Simulation summary

## low-density amorphous InGaZnO4 (5.53 g/cm³), O atom (bonded to 1 Ga and 3 Zn at 1.87 to 2.17 Å), quenched structure 8, no defects
HSE06 on r2SCAN geometries results
remark: such values missed their lab check; a learned potential made the glass
C_Q(¹⁷O): 4.81 MHz